Computed values

Within HSE, a near-interface In dangling bond back-bonded to two As and two O atoms at Al2O3 on In-terminated InAs(001) (1.0 Å into the InAs from interface 1, the upper cation-terminated (001) face of InAs against Al2O3, total charge 0, reaction: In-H → bare In + H in a nearby bond) (remark: one path at one site in one model; the bonds that change differ from those named; an end point may not be fully relaxed; more than one step, with one saddle converged; the path dips below its start; HSE06 and r2SCAN have different tops; not checked against measurements) is found to have an activation energy of the forward reaction of 1.03 eV. Si_2O≡Si dangling bond near the Si(001)/Al2O3 interface (0.6 Å into the Si from interface 2, the lower (001) face of Si against Al2O3, total charge 0, reaction: Si-H + H′2 → Si-H′ + HH′) was studied in HSE (remark: one path at one site in one model; this method missed its lab check), where its activation energy of the forward reaction equals 2.04 eV, its reverse reaction barrier equals 2.06 eV and its energy of reaction (final minus initial state) equals -0.02 eV. a near-interface O dangling bond back-bonded to three Hf for amorphous HfO2 on monolayer MoS2 (1.8 Å into the amorphous HfO2 from interface 1, total charge 0, reaction: O-H → bare O + H on a nearby anion) was studied in HISS (remark: one path at one site in one model; not checked against measurements), where its activation energy of the forward reaction equals 0.71 eV, its reverse reaction barrier equals 1.19 eV and its energy of reaction (final minus initial state) equals -0.48 eV. a Si₂Ge≡Si• centre near the HfO2/SiO2/Si0.75Ge0.25(001) interface, Si0.75Ge0.25 pseudomorphically strained to Si (0.4 Å into the Si0.75Ge0.25 from interface 1, the upper (001) face of Si0.75Ge0.25 against SiO2, total charge 0, reaction: Si-H + HF → Si-F + H2) was studied in RPBE (remark: one path at one site in one model; not checked against measurements), where its activation energy of the forward reaction equals 2.18 eV, its reverse reaction barrier equals 2.42 eV and its energy of reaction (final minus initial state) equals -0.23 eV. an As dangling bond (backed by one Al, one Ga and one In) near the interface of Al2O3 on As-terminated In0.5Ga0.5As(001) (1.0 Å into the In0.5Ga0.5As from interface 2, the lower As-terminated (001) face of In0.5Ga0.5As against Al2O3, total charge -1, reaction: As-H + H in a bond of the channel → bare As + H2) was studied in HISS (remark: one path at one site in one model; the bonds that change differ from those named; an end point may not be fully relaxed; not checked against measurements), where its activation energy of the forward reaction equals 1.20 eV. an O vacancy near the polar 4H-SiC/SiO2 interfaces (model 3) (0.6 Å into the amorphous SiO2 from interface 2, the C face, (000-1), of 4H-SiC against SiO2, total charge 0, reaction: Si-C + HF → Si-F + H-C) was studied in RPBE (remark: one path at one site in one model; may include a change elsewhere in the stack; not checked against measurements), where its activation energy of the forward reaction equals 2.58 eV, its reverse reaction barrier equals 3.29 eV and its energy of reaction (final minus initial state) equals -0.71 eV. a germanium dangling bond with two Si back-bonds and one Ge back-bond near the SiO2/Si0.5Ge0.5(001) interface, Si0.5Ge0.5 relaxed (0.5 Å into the Si0.5Ge0.5 from interface 2, total charge 0, reaction: Ge-H + HCl → Ge-Cl + H2) was studied in r²SCAN (remark: one path at one site in one model; the start differs between HSE06 and r2SCAN; not checked against measurements), where its activation energy of the forward reaction equals 0.63 eV and its energy of reaction (final minus initial state) equals -0.47 eV. Within RPBE, a Si dangling bond (backed by three Si, a centre of the Pb family) near the interface of model 3 of the SiO2/Si(001) interface (0.9 Å into the Si from interface 1, total charge 0, reaction: Si-F → bare Si + F in a nearby bond) (remark: one path at one site in one model; more than one step, with one saddle converged; a lower spin state wasn't relaxed; not checked against measurements) is found to have an activation energy of the forward reaction of 3.01 eV and a reverse reaction barrier of 1.16 eV. an As DB (backed by 2 Ga) near the Al2O3/GaAs(001) interface (As-terminated GaAs) (0.7 Å into the GaAs from interface 1, the upper As-terminated (001) face of GaAs against Al2O3, total charge 0, reaction: As-H → H in one of that atom's back bonds) was studied in HSE (remark: one path at one site in one model; the bonds that change differ from those named; not checked against measurements), where its activation energy of the forward reaction equals 1.69 eV. Within HISS, a normal Si-O bond close to the Si(001)/HfO2 interface (0.4 Å into the Si from interface 1, the upper (001) face of Si against HfO2, total charge 0, reaction: among the atoms of Si-O + HF, a step that breaks Si-O, Hf-O, O-Hf, O-H, Hf-F, Hf-O, O-Hf, Hf-O and Hf-F and forms Si-F, O-H, O-Hf, O-Hf, Hf-O, Hf-O and O-Hf) (remark: one path at one site in one model; a more direct path may be much lower; may include a change elsewhere in the stack; not checked against measurements) is found to have an activation energy of the forward reaction of 2.87 eV and a reverse reaction barrier of 0.37 eV. an N vacancy near the interface of a Si3N4 layer on the polar faces of Al0.25Ga0.75N (5.8 Å into the Al0.25Ga0.75N from interface 2, the N face, (000-1), of Al0.25Ga0.75N against Si3N4, total charge +2, reaction: H in the N vacancy → the vacancy + H on a nearby anion) was studied in HSE (remark: one path at one site in one model; not checked against measurements), where its activation energy of the forward reaction equals 2.23 eV. Within r2SCAN+rVV10, a Ga dangling bond (backed by three N) near the interface of SiO2 on the polar faces of GaN (0.7 Å into the GaN from interface 1, the Ga face, (0001), of GaN against SiO2, total charge 0, reaction: among the atoms of Ga-H + HF, a step that breaks Ga-O and F-H and forms Ga-F and H-H) (remark: one path at one site in one model; a more direct path may be much lower; the H2 is bound to the site; an end point may not be fully relaxed; the top is that of the reactants' approach, before the bond breaks; the climb out of an intermediate well exceeds this barrier; more than one step, with one saddle converged; not checked against measurements) is found to have an activation energy of the forward reaction of 0.29 eV.